{"compound": "LiPoO2Br", "space_group": "P2_1/m", "system": "(001) face, 14.3 Å slab", "method": "GGA-PBEsol", "ionization potential [eV]": 5.84}
{"compound": "Ag4Au3", "system": "(001) surface slab, ~12 Å thick, outermost Ag replaced by Cd", "method": "GGA-PBEsol", "mean nearest-neighbor separation [angstrom]": 2.757, "geometric thickness (center to center of the outermost atoms) [angstrom]": 11.08, "nearest-neighbour separation between a substitutional atom and the host film [angstrom]": 2.873}
{"compound": "Rh6NbHf", "space_group": "P4/mmm", "system": "neutral Rh monovacancy (site 2 of 2), 32-atom supercell", "method": "HSE12s", "N(E) within ~0.4 eV of EF [states/eV per atom]": 0.523}
{"compound": "calcium peroxide", "space_group": "Pna2_1", "system": "(100) face, 3.5 Å slab", "method": "HSE", "theoretical minimum vertical band gap [eV]": 4.914}
{"compound": "Cs2SbOF5", "space_group": "I4mm", "system": "(100) surface, 12.6 Å film", "method": "HSE", "theoretical minimum vertical band gap [eV]": 5.046}
{"compound": "CoZr2", "space_group": "I4/mcm", "system": "Sc-for-Zr substitution, substitution level 1/16", "method": "HSE", "N(E) within ~0.4 eV of EF [states/eV per atom]": 0.721}
{"compound": "Pt4Fe", "space_group": "I4/m", "method": "EAM (force field)", "polycrystalline shear modulus in the Voigt-Reuss-Hill approximation [GPa]": 74.38, "VRH Young's modulus [GPa]": 205.1, "stiffness matrix element C11 [GPa]": 362.6, "stiffness matrix element C12 [GPa]": 231.1, "stiffness matrix element C13 [GPa]": 249.9, "stiffness matrix element C33 [GPa]": 356.1}
{"compound": "Ni7Ti", "space_group": "P-6m2", "system": "neutral Ti-on-Ni antisite (site 1 of 3), 24-atom supercell", "method": "PBEsol+DMFT", "max. long-lived d moment (PM state) [μB]": 0.281, "largest instantaneous d-shell magnetic moment [μB]": 1.614}
{"compound": "AgPd9Zr2", "space_group": "P4/mmm", "method": "GGA-PBEsol", "N(E) within ~0.4 eV of EF [states/eV per atom]": 0.613}
{"compound": "KNaSn2Cl6", "space_group": "R3", "system": "neutral Na-on-Sn antisite (3-fold site), 30-atom cell", "method": "HSE", "remark": "doubtful", "total spin magnetic moment of the cell [μB]": 0.500, "maximum site-projected spin moment [μB]": 0.169}
{"compound": "ordered PtSe0.25S0.75", "space_group": "Pm-3m", "method": "BEEF-vdW", "mean atomic volume [Å³/atom]": 17.1}
{"compound": "2H-silicon carbide", "space_group": "P6_3mc", "system": "Sn-for-Si substitution, substitution level 1/24", "method": "MGGAC", "strong-absorption onset (α = 10 μm⁻¹) [eV]": 5.578, "optical reflectance for 589 nm light [%]": 18.80, "589 nm refractive index": 2.531, "optical constant k at λ = 589 nm": 0.000, "193 nm refractive index": 3.873, "optical constant k at λ = 193 nm": 0.747}
{"compound": "In5As2P2Sb", "space_group": "P1", "method": "r²SCAN-L", "theoretical band-gap energy [eV]": 0.26}
{"compound": "Cu3Ni3S8", "space_group": "R-3m", "system": "Au-for-Cu substitution (6-fold site), substitution level 1/6", "method": "r²SCAN+SOC", "N(E) within ~0.4 eV of EF [states/eV per atom]": 0.615}
{"compound": "Co3IrTe8", "space_group": "C2/m", "system": "ultrathin sheet, 2-layer stack", "method": "HSE", "vacuum work function [eV]": 5.27}
{"compound": "HfSeHBr", "space_group": "R3m", "system": "ultrathin sheet, 1-layer", "method": "r²SCAN+D3(BJ)", "enthalpy of formation [eV per atom]": -1.28}